crystal & space group & method & net spin moment [μB per atom] \\
\hline
Cs4BSe2I3 & P2/m & r2SCAN & 0.00 \\
Mn2RhPt & P4/mmm & PBE & 0.00 \\
Sc$_3$RuC$_4$ & Immm, orthorhombic & PBE & 0.00 \\
Nb$_6$Rh & Cmmm, orthorhombic & PBE & 0.00 \\
ordered Na$_{0.5}$Li$_{0.5}$AuP & P$\bar{3}$m1, trigonal & PBE & 0.00 \\
MnVO$_3$ & Cc, monoclinic & PBE+U & 0.00 \\
CoRhGe$_2$ & Pmn2$_1$, orthorhombic & r2SCAN & 0.00 \\
CuMnF$_4$ & C2/m, monoclinic & r2SCAN+rVV10 & 0.67 \\